C15 CaPt2(111) surface in Fd-3m
functional: r²SCAN
work function Φ: 3.03 eV

Ti6Fe7Al16 in Fm-3m
functional: r²SCAN
rigidity modulus: 84 GPa
E: 205 GPa

La4Ti3O12 in R-3
functional: HSE
magnetic moment per atom: 0.00 μB per atom

Li2MgGeO4 in Pc
functional: r²SCAN
ΔEf: -2.36 eV/atom

HfMoSb4 in Cm
functional: r²SCAN+rVV10
calculated bandgap energy: 0.00 eV

Mn2Ga3 in P-3m1, double counting: fixed, bands: r2scan, kelvin: 600
functional: r²SCAN+DMFT at 600 K with a fixed double counting
proportion of states on the magnetic ions at the poorer edge of the DMFT band gap, defined as 0 if the gap is absent or set by a broad band: 0.00 %
DMFT lasting moment m averaged over the Mn sites: 2.70 μ_B

Sr3Hf2O7 in Ccce
functional: G0W0 with spin-orbit coupling
calculated bandgap energy: 6.19 eV

W4MoO12 in C2/m, (001) surface
functional: r²SCAN
surface energy γ: 0.66 J m⁻²

Y2IrGe2 in C2/m
functional: r²SCAN
ΔEf: -1.02 eV/atom

Be2SnGeP4 in I-4
functional: HSE
calculated bandgap energy: 1.62 eV

margarite (CaAl4Si2O10(OH)2)
functional: r²SCAN
ΔEf: -2.96 eV/atom
experiment: formation enthalpy = -6217 kJ/mol, or -3.0681 eV/atom (margarite, 298 K)

MgTeF6 in R-3
functional: r²SCAN
rigidity modulus: 23 GPa
E: 48 GPa

NaCaMnO4 in Cmcm
functional: the RPA on the spins' coupling (on r²SCAN+U's orbitals)
FM stabilisation energy in the random-phase approximation (RPA): -6 meV per magnetic atom

calcite-type AlBO3 in R-3c
functional: HSE
calculated bandgap energy: 7.94 eV

beta-Nb2N(10-11) surface
functional: r²SCAN
surface energy γ: 2.82 J m⁻²

cubic BP
functional: HSE06, without spin-orbit coupling
calculated bandgap of the PV cell absorber: 1.95 eV
experiment: band gap = 2.1 eV

γ-Ni2SiO4(310) surface
functional: r²SCAN+U
surface energy γ: 1.91 J m⁻²

V5Co(151) surface in Cmmm
functional: r²SCAN
work function Φ: 4.26 eV

ZrFe5Si3 in P4/mmm
functional: r²SCAN
rigidity modulus: 79 GPa
E: 206 GPa

perovskite YTiO3 in Pnma
functional: r²SCAN
D_calc: 5.33 g/cm3
formation energy ΔEcp relative to the most competing phases: 22 meV per atom
cohesive energy: 7.00 eV/atom

ScAsO3 in R3m
functional: HSE
elastic modulus E at the HSE06 level: 89 GPa
shear modulus (HSE06): 33 GPa
bulk modulus calculated with the HSE06 hybrid functional: 93 GPa
ratio of Young's modulus to density: 23.1 GPa cm³/g

Ag2CdGeSe4 in I-4
functional: HSE
atomic volume: 26.7 Å^3/atom

LiFe2Rh3O8 in R3m
functional: r²SCAN+U
D_calc: 6.10 g/cm3
formation energy ΔEcp relative to the most competing phases: 0 meV per atom

Cd4SeS3 in Pmn2_1
functional: r²SCAN+rVV10
atomic volume: 25.8 Å^3/atom